formula; system; method; remark; result
a-HfO2 with an OH site density of 6.7 sites/nm²; "reaction Hf(NMe2)4 → HfC8H24N4(H)* (in which the surface's O-H bond parts, with what it took from the surface in brackets; Hf(NMe2)4 = tetrakis(dimethylamido)hafnium) at a full inhibitor layer of imidazole (bound by imidazole + OH* → C3H3N2* + H2O; 3.3 per nm²), less one molecule per cell,, supercell area 1.19 nm², p_gas = 10 Pa"; transition-state theory on r²SCAN+rVV10; "not checked against measurements; from a constrained structure, not a true saddle; one patch of a glass that a learned potential made; with estimated vibrations"; "log10 of the first-order pre-exponential factor for reaction of the adsorbed species in s⁻¹ at 250 °C 9.9; log10 k_fwd (k_fwd in s⁻¹, adsorbed reactant) at 250 °C 12.9"
clean TiN(100); "reaction Mo(CO)6 → Mo(CO)5* + CO* at a full inhibitor layer of butanethiol (bound by BuSH → C4H9S* + ½ H2; 5.6 per nm²), supercell area 1.78 nm², p_gas = 10 Pa"; transition-state theory on r²SCAN+rVV10; "not checked against measurements; from a constrained structure, not a true saddle; its electronic state is in doubt; the reference layer relaxed to a lower form; with estimated vibrations"; "log10 of the first-order pre-exponential factor for reaction of the adsorbed species in s⁻¹ at 250 °C 10.6; log10 k_fwd (k_fwd in s⁻¹, adsorbed reactant) at 250 °C -37.6"
pristine Cu(111); "reaction Hf(NMe2)4 → C8H23HfN4* + H* (by C-H scission; Hf(NMe2)4 = tetrakis(dimethylamido)hafnium) at a full inhibitor layer of isopropanol (bound by iPrOH → C3H7O* + ½ H2; 3.4 per nm²), supercell area 1.48 nm², p_gas = 10 Pa"; transition-state theory on r²SCAN+rVV10; "not checked against measurements; with estimated vibrations"; "log10 of the first-order pre-exponential factor for reaction of the adsorbed species in s⁻¹ at 250 °C 9.9; log10 k_fwd (k_fwd in s⁻¹, adsorbed reactant) at 250 °C -1.8"
pristine Mo(110); "reaction [C8H17O3P]H* + MoO2Cl2 → [C8H17O3P]MoOCl2(OH)* at a full inhibitor layer of octylphosphonic acid (bound by OctPO3H2 → PC8H18O3* + ½ H2; 5.9 per nm²), less one molecule per cell,, supercell area 1.54 nm², p_gas = 10 Pa"; transition-state theory on r²SCAN+rVV10; "not checked against measurements; an unconfirmed saddle; other bonds change too; the reference layer relaxed to a lower form; with estimated vibrations"; "log10 of the first-order pre-exponential factor for reaction of the adsorbed species in s⁻¹ at 400 °C 11.5; log10 k_fwd (k_fwd in s⁻¹, adsorbed reactant) at 400 °C 6.3"
W(110)-(2×1)-O (0.5 ML, threefold hollow sites); "reaction Hf(NMe2)4 → Hf(NMe2)3* + NMe2* (Hf(NMe2)4 = tetrakis(dimethylamido)hafnium) at a full inhibitor layer of aniline (bound by aniline → C6H6N* + ½ H2; 3.5 per nm²), supercell area 1.70 nm², p_gas = 10 Pa"; transition-state theory on r²SCAN+rVV10; "not checked against measurements; from a constrained structure, not a true saddle; the inhibitors move aside, over an unknown barrier; with estimated vibrations"; "log10 of the first-order pre-exponential factor for reaction of the adsorbed species in s⁻¹ at 250 °C 8.1; log10 k_fwd (k_fwd in s⁻¹, adsorbed reactant) at 250 °C -14.1"
pristine Ru(0001); "reaction Ru(EtCp)2 → C14H17Ru* + H* (by C-H scission; Ru(EtCp)2 = bis(ethylcyclopentadienyl)ruthenium) at a full inhibitor layer of butyltrihydroxysilane (bound by Si(nBu)(OH)3 → SiC4H11O3* + ½ H2; 5.1 per nm²), less one molecule per cell,, supercell area 1.57 nm², p_gas = 10 Pa"; transition-state theory on r²SCAN+rVV10; "not checked against measurements; an unconfirmed saddle; the reference layer relaxed to a lower form; with estimated vibrations"; log10 of the first-order pre-exponential factor for reaction of the adsorbed species in s⁻¹ at 250 °C 12.8